First-principles data

formula & space group & functional & remark & result \\
\hline
Pt2Zn & Pnma, no. 62 & r²SCAN & - & states at the Fermi level 0.48 per eV per atom \\
IrO6Sr4 & R-3c, no. 167 & r²SCAN & - & bulk over shear modulus 2.07; longitudinal sound speed 5.19 km/s; transverse sound speed 2.81 km/s; mean sound speed 3.14 km/s; Debye temperature 380 K; minimum lattice thermal conductivity 1.0 W/(m K) \\
La4Rh2Ag5 & P2/m & r²SCAN & - & volume 25 Å³ per atom \\
OSc2Sn2Ti2 & I4/mmm, no. 139 & r²SCAN & - & electrons per atom (filled shells, Sc 3d) 1.8; band centre from the Fermi level (filled shells, Sc 3d) -2.01 eV; electrons per atom (filled shells, Ti 3d) 2.8; band centre from the Fermi level (filled shells, Ti 3d) -1.99 eV; electrons per atom (filled shells, Sn 5s) 1.4; band centre from the Fermi level (filled shells, Sn 5s) -8.00 eV \\
MnN3Y2 & Immm, no. 71 & r²SCAN & - & volume 13 Å³ per atom \\
In2Pd3Pt3 & Pmmm, no. 47 & r²SCAN & - & electrons per atom (filled shells, Pd 4d) 9.3; band centre from the Fermi level (filled shells, Pd 4d) -2.66 eV; electrons per atom (filled shells, Pt 5d) 9.0; band centre from the Fermi level (filled shells, Pt 5d) -2.82 eV; electrons per atom (filled shells, In 5s) 1.1; band centre from the Fermi level (filled shells, In 5s) -6.15 eV \\
KCaF3 & Pnma & r²SCAN & - & electron density of states mass 0.57 m_e; effective density of conduction states at 300 K 1.1e+19 per cm³; distance to the next conduction band 1.75 eV; hole mass 17 m_e; hole density of states mass 31 m_e; effective density of valence states at 300 K 4.3e+21 per cm³ \\
CoGa4Ni2 & I4/mmm, no. 139 & r²SCAN & - & log moment slope with log volume 1.71; hydrostatic bulk modulus 149 GPa \\
VS2F5 & P1 & r2SCAN+U+rVV10 & - & mean Bader charge (V) 2.41 e; mean Bader charge (S) 0.35 e; mean Bader charge (F) -0.62 e \\
Al3MgY4 & P4/mmm, no. 123 & r²SCAN & metallic, and in good metals electrons carry most of the heat & bulk over shear modulus 1.52; longitudinal sound speed 5.38 km/s; transverse sound speed 3.18 km/s; mean sound speed 3.52 km/s; Debye temperature 363 K; minimum lattice thermal conductivity 0.78 W/(m K) \\
La2OSe2 & P21/c & HSE & - & calculated band gap 3.0 eV \\
O5Ta2 & Cm, no. 8 & r²SCAN & - & elastic constant (C44) 68.7 GPa; elastic constant (C55) 84.9 GPa; elastic constant (C66) 62.7 GPa; elastic constant (C15) -29.0 GPa; elastic constant (C25) 19.8 GPa; elastic constant (C35) -37.5 GPa \\
RbCoScCl6 & C2 & r2SCAN+U+rVV10 & - & nearest neighbours (Co–Cl) 2.45 Å; nearest neighbours (Sc–Cl) 2.49 Å; nearest neighbours (Rb–Cl) 3.23 Å \\
ordered LiGa0.25Al0.75O2 & R-3m, no. 166 & HSE & - & calculated band gap with spin-orbit coupling 7.47 eV \\
InPS4 & I-4, no. 82 & r²SCAN & - & field gradient Vzz (S) 17.1 ×10²¹ V/m²; field gradient's asymmetry (S) 0.91; quadrupole coupling size (S) 28.7 MHz; highest NQR line (S) 16.2 MHz \\
AgBa3Tl2 & Cmmm, no. 65 & r²SCAN & - & reflectance (450 nm) 52 %; reflectance (550 nm) 58 %; reflectance (633 nm) 60 %; reflectance (650 nm) 61 % \\